DFT results

Formula; Space group; System; Method; Remark; Result
α-quartz SiO2; -; Cu_i-C_Si, charge 0, spin 1/2, about C2 symmetry, nucleus: O with 1 C at 1.28 Å and 1 Si at 1.67 Å, 2.82 Å from the atom with the most spin, mean of 2 alike; PBEsol on HSE06 geometries; -; "a_iso(¹⁷O) -15.7 MHz; A_dip(¹⁷O) (A∥ = A_iso + 2A_dip) -7.46 MHz; N↑ − N↓ in the atom's Voronoi cell 0.031 electrons"
monoclinic HfO2; P21/c; Ti on Hf's site next to a vacancy of O, charge -2, spin 1, on the O site with 4 Hf at a mean 2.20 Å, about C1 symmetry, nucleus: O with 2 Hf at 1.98 to 2.06 Å and 1 Ti at 2.13 Å, 2.13 Å from the atom with the most spin; DFT-HSE06; -; "a_iso(¹⁷O) 2.20 MHz; A_dip(¹⁷O) (A∥ = A_iso + 2A_dip) -0.55 MHz; ¹⁷O CQ -0.27 MHz; quadrupole asymmetry parameter 0.85; N↑ − N↓ in the atom's Voronoi cell 0.025 electrons; l = 0 projected spin population in the atom's PAW sphere -0.001 electrons"
alpha-Al2O3; R-3c, no. 167; Ge_Al, charge 0, spin 1/2, about C3 symmetry, nucleus: O with 3 Al at 1.85 to 1.97 Å and 1 Ge at 2.12 Å, 2.12 Å from the atom with the most spin, mean of 3 alike; PBEsol on HSE06 geometries; this charge is never the stable one; "a_iso(¹⁷O) -50.0 MHz; A_dip(¹⁷O) (A∥ = A_iso + 2A_dip) -9.97 MHz; ¹⁷O CQ 2.19 MHz; N↑ − N↓ in the atom's Voronoi cell 0.064 electrons"